Simulation summary

PBE0-D3(BJ)//ωB97X-D3(BJ) run on the gas-phase addition MoOCl3 + BCl3 → Mo(BCl2O)Cl4 (remark: not checked against measurements) finished: ΔH≠ at T = 298 K, doublet spin surface, step 2 of 2, relative to separated reactants = -23.7 kJ mol⁻¹
PBE0-D3(BJ)//ωB97X-D3(BJ) run on the gas-phase reaction CoCp(CO)2 + Si(OCH3)(OSiH3)3 → Co(CH3O)(CO)2 + Si(OSiH3)3(cyclo[CHCHCHCHCH]), second reactant: a molecular model of a methoxy group; surface modeled: silica (remark: not checked against measurements) finished: 298 K enthalpy of the transition structure for elementary step 2 of 2 on the singlet PES relative to infinitely separated reactants = 230.3 kJ mol⁻¹
r2SCAN-D4//ωB97X-D3(BJ) run on the gas-phase ligand exchange BBr3 + BCl3 → BBr2Cl + BBrCl2 (remark: not checked against measurements) finished: 298 K enthalpy of the transition structure for elementary step 2 of 2 on the singlet PES relative to infinitely separated reactants = 59.6 kJ mol⁻¹
PBE0-D3(BJ)//ωB97X-D3(BJ) run on gas-phase ligand exchange Ir(CH2CHCHCH2)Cp + Al(CH3)3 → Ir(CH2CHCHCH2)(CH3) + Al(CH3)2Cp (remark: not checked against measurements) finished: 298 K enthalpy of the transition structure for elementary step 2 of 2 on the singlet PES relative to infinitely separated reactants = 72.1 kJ mol⁻¹
CCSD(T)//ωB97X-D3(BJ) run on bimolecular gas-phase exchange TiF₄ + SnCl₄ → TiClF₃ + SnCl₃F (remark: not checked against measurements; its basis overbinds saddles with such heavy atoms, so the barrier is probably too low) finished: 298 K enthalpy of the transition structure for elementary step 1 of 2 on the singlet PES relative to infinitely separated reactants = 21.7 kJ mol⁻¹
PW6B95-D3(BJ)//ωB97X-D3(BJ) run on gas-phase proton-transfer reaction RhF₆ + CH₃SH → Rh(CH₃S)F₅ + HF (remark: the same calculation in ωB97M-V missed its lab check on activation energies; DFT didn't confirm the whole path) finished: relative enthalpy of the transition state at 298 K, quartet path, step 2/2, versus separated reactants = -203.1 kJ mol⁻¹
r2SCAN-D4//ωB97X-D3(BJ) run on the gas-phase reaction Al(CH3CH(CH3)O)(CH3)2 + Si(OH)3(Si(OH)3) → Al(CH3CH(CH3)O)(Si(OH)3)(CH3) + Si(OH)3(CH3), second reactant: a molecular model of an oxygen vacancy, which is an Si-Si bond; surface modeled: silica (remark: not checked against measurements; another of the model's groups binds in the highest saddle, which may lie too low; a lower saddle may exist) finished: 298 K enthalpy of the transition structure for elementary step 1 of 2 on the singlet PES relative to infinitely separated reactants = -3.2 kJ mol⁻¹
PBE0-D3(BJ)//ωB97X-D3(BJ) run on gas-phase abstraction from HfF₄ by SiCl₃ to form HfF₃ and SiCl₃F (remark: the same calculation in ωB97M-V missed its lab check on activation energies; the saddle lies below the separated products; part of the path wasn't followed, so the barrier may be higher; strong spin-orbit coupling is left out) finished: transition-state enthalpy at 298 K (relative to the separated reactants, doublet path) = 22.5 kJ/mol
ωB97M-V//ωB97X-D3(BJ) run on the gas-phase ligand exchange NbI5 + Al(C2H5)3 → Nb(C2H5)I4 + Al(C2H5)2I (remark: not checked against measurements; one step's saddle wasn't found in DFT) finished: 298 K enthalpy of the transition structure for elementary step 1 of 2 on the singlet PES relative to infinitely separated reactants = -29.7 kJ mol⁻¹
PBE0-D3(BJ)//ωB97X-D3(BJ) run on gas-phase proton-transfer reaction W(NH₂)₂Cl₄ + NH₃ → W(NH₂)₃Cl₃ + HCl (remark: the same calculation in ωB97M-V missed its lab check on activation energies) finished: 298 K enthalpy of the transition structure for elementary step 1 of 2 on the singlet PES relative to infinitely separated reactants = 14.1 kJ mol⁻¹
r2SCAN-D4//ωB97X-D3(BJ) run on gas-phase protonolysis Ir(hfac)(CO)₂ + N₂H₄ → Ir(NH₂NH)(CO)₂ + Hhfac, Hhfac: hexafluoroacetylacetone (enol), hfac: hexafluoroacetylacetonate (remark: the same calculation in ωB97M-V missed its lab check on activation energies) finished: 298 K enthalpy of the transition structure for elementary step 1 of 2 on the singlet PES relative to infinitely separated reactants = 40.1 kJ mol⁻¹
PBE0-D3(BJ)//ωB97X-D3(BJ) run on Rh(acac)(cod) + SiH₂Cl₂ → Rh(SiHCl₂)(cod) + Hacac (gas phase), Hacac: acetylacetone (enol), acac: acetylacetonate, cod: 1,5-cyclooctadiene (remark: not checked against measurements) finished: 298 K enthalpy of the transition structure for elementary step 1 of 2 on the singlet PES relative to infinitely separated reactants = 3.6 kJ mol⁻¹